Simulation summary

DFT-PBE gives ScN (Fm-3m) (at 9 GPa) a density of states at the Fermi energy of 0.024 states/eV per atom.

PET-MAD-S 1.6 (machine-learned potential) gives ordered Sc0.5In0.5N (P4/nmm, No. 129) a formation enthalpy of -1.07 eV per atom.

DFT-PBEsol predicts that Al2Ga2NP3 (R3m, No. 160) (at 1.5 GPa) has a cell volume per atom of 17.8 Å³ per atom.

DFT-PBE gives NaLiIr2O4 (P2/m, No. 10) ((010)-plane biaxial strain: -2.4%) a lattice parameter a of 5.067 Å, a b-axis length of 3.267 Å, a unit cell dimension c of 5.453 Å, a ρ of 9.431 g/cm3, a mean NN distance of 2.125 Å and a d_min(Ir–first shell) of 2.061 Å.

DFT-PBE predicts that ordered Cd0.5Hg0.5S (P3m1, No. 156) has a lowest zone-center optical phonon frequency (negative if imaginary) of 32.85 cm⁻¹.

SevenNet-l3i5 (machine-learned potential) gives Cd2HgF6 (Immm) (-2% biaxial strain in the (100) plane) a strain energy per atom of 3.763 meV per atom and an average in-plane stress (tensile positive) of -2.174 GPa.

RPBE gives NiSi2 (Fm-3m) a N(E) within ~0.2 eV of EF of 0.308 states/eV per atom and a mean Fermi speed of 6.900 10⁵ m/s.

PET-OMat-S (machine-learned potential) gives GeSb2Se2Te2 (I-4m2, No. 119) a lowest zone-center optical phonon frequency (negative if imaginary) of -110.8 cm⁻¹.

MACE-MPA-0 (machine-learned potential) predicts that Mn2AuGa (P4/mmm) has a formation enthalpy of -0.05 eV per atom.

PET-OMAD-S (machine-learned potential) gives AlBAs2 (R3m, No. 160) (+3% strain along the [0001] axis, no transverse cell relaxation) (remark: without LO-TO splitting) a top zone-centre optical mode of 589 cm⁻¹.

MACE-MPA-0 (machine-learned potential) predicts that Mg3CuZn2O6 (P3m1, No. 156) has a K0 of 126 GPa.

DFT-PBEsol predicts that W2MoSi6 (C222, No. 21) ((001)-plane biaxial strain: -1%) has a lowest zone-center optical phonon frequency (negative if imaginary) of 156.7 cm⁻¹.